Calculated properties

Task: estimate the DFT (PBEsol) result for Cu4MnTe3Se (Cm, monoclinic).
Answer: formation energy -0.08 eV per atom

Task: estimate the SCAN+rVV10 result for Sn2STe (R-3m).
Answer: formation energy -0.30 eV per atom

Q: What does PET-OMat-S (machine-learned potential) give for Mn2Pd3Al (P4mm)?
A: The formation energy is -0.35 eV per atom.

Q: What does PET-OMat-S (machine-learned potential) give for MnAuAg (I4mm, tetragonal)?
A: The formation energy is -0.02 eV per atom.

Q: What does DFT (PBEsol) give for Ir2Ga2Ge (P-3m1, trigonal) (remark: doubtful: it relaxed to a cell whose proportions differ from the given one's by over 8%)?
A: The formation energy is -0.33 eV per atom.

Q: What does LAK give for CdIrLi2 (I4/mmm, tetragonal) (remark: doubtful: it includes the strain energy of another functional's geometry)?
A: The formation energy is -0.08 eV per atom.

Task: estimate the HSE06 hybrid DFT result for Ti6In2O (Fm-3m, cubic) (remark: doubtful: it includes the strain energy of another functional's geometry).
Answer: formation energy -0.77 eV per atom

Task: estimate the MACE-MPA-0 (machine-learned potential) result for Ni3Rh3Al2 (Pmmm, orthorhombic).
Answer: formation energy -0.47 eV per atom

Task: estimate the TM result for ordered AuGaSe1.75Te0.25 (P3m1, trigonal) (remark: doubtful: it includes the strain energy of another functional's geometry).
Answer: formation energy 0.02 eV per atom

Q: What does HSE06 hybrid DFT give for CaPdAg (Imma) (remark: doubtful: it includes the strain energy of another functional's geometry)?
A: The formation energy is -0.54 eV per atom.

Q: What does DFT (PBEsol) give for Sr2CuNi3P4 (P-4m2)?
A: The formation energy is -0.78 eV per atom.

Q: What does DFT-LDA give for CoAg (P4/nmm, tetragonal)?
A: The formation energy is 0.23 eV per atom.

Task: estimate the PET-OMat-S (machine-learned potential) result for AgCd2InSe4 (Cm, monoclinic).
Answer: formation energy -0.51 eV per atom

Task: estimate the RPA@r2SCAN result for lead monotelluride (Cmcm, orthorhombic).
Answer: formation energy -0.41 eV per atom
When PbTe (NaCl type (B1), Fm-3m) is measured, the formation enthalpy is -70.2 kJ/mol (298 K).

Task: estimate the PET-MAD-S 1.6+D3(BJ) (machine-learned potential) result for RbPbP (P63mc, hexagonal).
Answer: formation energy -0.41 eV per atom

Q: What does DFT (PBEsol) give for CaB2Te4 (I4/m, tetragonal)?
A: The formation energy is -0.14 eV per atom.

Q: What does DFT (PBEsol) give for CaZnCdSO6 (R3, rhombohedral)?
A: The formation energy is -1.50 eV per atom.

Q: What does vdW-DF-cx give for In3AsS3 (Cm, monoclinic) (remark: doubtful: it includes the strain energy of another functional's geometry)?
A: The formation energy is -0.47 eV per atom.

Task: estimate the DFT-LDA result for ordered Sc2Te0.75Se0.25 (Amm2, orthorhombic) (remark: doubtful: it includes the strain energy of another functional's geometry).
Answer: formation energy -0.93 eV per atom

Task: estimate the DFT (PBEsol) result for CoAg2CuIn2 (P3m1, trigonal).
Answer: formation energy 0.12 eV per atom

Task: estimate the GAM result for Sr2MgHg3 (Cm) (remark: doubtful: it includes the strain energy of another functional's geometry).
Answer: formation energy -0.01 eV per atom

Task: estimate the BEEF-vdW result for CrCo2Ir2ZnGa2 (P4mm, tetragonal).
Answer: formation energy -0.22 eV per atom

Q: What does r2SCAN+rVV10 give for Cs2MoOBr5 (I4mm, tetragonal) (remark: doubtful: it includes the strain energy of another functional's geometry)?
A: The formation energy is -1.75 eV per atom.

Q: What does DFT-LDA give for TaTi2S2Se4 (P3m1, trigonal) (remark: doubtful: it includes the strain energy of another functional's geometry)?
A: The formation energy is -1.14 eV per atom.